Calculated properties

| Compound | Space group | Functional | Energy above the convex hull [meV atom⁻¹] | Atomisation energy per atom [eV/atom] | Mass per unit volume [g/cm³] | Energy of formation including the spin-orbit interaction [eV/atom] |
|---|---|---|---|---|---|---|
| SrAg2SnSe4 | I222 | r2SCAN+rVV10 | 10 | 3.62 | 5.79 | -0.801 |